Simulation summary

According to DFT (r2SCAN), ScPb2BiO6 [Pmm2, #25] (remark: doubtful: the gap is so narrow that the bands may be inverted) has a mh* (harmonic average over directions) of 0.648 m_e.

At the DFT (r2SCAN) level, 15R-SiC [R3m, #160] (-1% biaxial strain in the (0001) plane) shows a cell parameter a of 3.047 angstrom, a c lattice constant of 37.84 angstrom, a crystal density of 3.281 g/cm^3, an avg. NN distance rNN of 1.870 angstrom, a min. C–1NN distance of 1.869 angstrom and a longest C–neighbour distance in the first coordination sphere of 1.892 angstrom. Experimentally, unstrained SiC (15R, R3m) has a density of 3.21 g/cm³. Experimentally, unstrained SiC (15R1 (cchch stacking), R3m) has a = 3.073, c = 37.7 Å (hexagonal axes).

At the DFT (PBEsol) level, Cs2RbInF6 [Fm-3m] (-1.5% uniaxial strain along [111]) shows an E_strain of 0.288 meV atom⁻¹ and an applied uniaxial stress (σ > 0 for tension) of -0.274 GPa.

According to SevenNet-l3i5 (machine-learned potential), TiTaCSn [P3m1, #156] has a lowest Γ-point phonon frequency excluding acoustic modes (imaginary reported as negative) of -68.70 cm^-1.

According to MACE-MPA-0 (machine-learned potential), LaLuTa2O8 [C2, #5] (-2.4% biaxial strain in the (100) plane) has a volume of 13 Å3/atom.

At the SevenNet-0 (machine-learned potential) level, a two-dimensional structure of NbO2 shows a mean in-plane stiffness (2D Young's modulus) of 109.6 N/m.

According to DFT (PBE), zircon-type CaCrO4 (+0.75% biaxial strain in the (001) plane) has an E_strain of 0.367 meV atom⁻¹ and an average in-plane stress (tensile positive) of 0.842 GPa.

At the r2SCAN+D3(BJ)-ATM level, HfTiO4 [Cmmm, #65] shows a relative energy E_rel (reference: P4/mmm structure) of -149.9 meV atom⁻¹.